Ru(CH3C(O)CC(CH3)O) adsorbed on Ru/Si-terminated CsCl-type RuSi(110) by rev-vdW-DF2 → d_min(Ru–Si), adsorbate Ru to surface Si 2.30 angstrom, shortest bond from adsorbate Ru to surface Ru 2.67 angstrom, d_min(C–Ru), adsorbate C to surface Ru 2.13 angstrom, d_min(O–Ru), adsorbate O to surface Ru 2.12 angstrom, ruthenium–carbon bond length in the adsorbate 2.11 angstrom, maximum C-C bond length within the adsorbate 1.50 angstrom